Calculated properties

We ran r2SCAN on O_i in a-InGaZnO$_{4}$ (quench rate 270 K/ps) (at a site where it rests at charge 0 as a peroxide ion, with O bonded to Zn at 2.00 Å, In at 2.07 Å, Ga at 2.30 Å, and O bonded to Ga at 1.95 Å, In at 2.31 Å, In at 2.56 Å) (remark: a learned potential made the glass; not checked against measurements, and a related check on crystals missed; a single hole may be bound too weakly; one site in one model; includes a lasting rearrangement of the glass) and found that its trap depth E$_{c}$ − E$_{t}$ (-/2-) is 1.06 eV and its trap level E$_{t}$ − E$_{v}$ (-/2-) is 0.42 eV.